First-principles data

CaY2Al (Immm) was studied in r2SCAN, where its average interband dielectric loss factor ε″ over the 800–2500 nm band equals 32. Within r²SCAN+rVV10, CoNi2S6 (#12) is found to have an average interband dielectric loss factor ε″ over the 800–2500 nm band of 19. Rh4Sn3Sr2Y (#115) was studied in r2SCAN, where its average interband dielectric loss factor ε″ over the 800–2500 nm band equals 32. Within r2SCAN, AsCaNi (#109) is found to have an average interband dielectric loss factor ε″ over the 800–2500 nm band of 14. Within r²SCAN+rVV10, TlSe-type In0.5Ga0.5Se (#140) is found to have an average interband dielectric loss factor ε″ over the 800–2500 nm band of 6.4. CuPd4Zn3 (#139) was studied in r2SCAN, where its average interband dielectric loss factor ε″ over the 800–2500 nm band equals 23. Bi2Mg8Pt (#12) was studied in r2SCAN, where its average interband dielectric loss factor ε″ over the 800–2500 nm band equals 33. Ca2PPd6 (#166) was studied in r2SCAN, where its average interband dielectric loss factor ε″ over the 800–2500 nm band equals 33.